Calculated properties

compound; symmetry; case; functional; density of states within about 0.4 eV of the Fermi energy [states/eV per atom]
TaVN; P4/nmm, #129; neutral native N interstitial, cell size N_atoms = 24; GGA-PBEsol; 0.438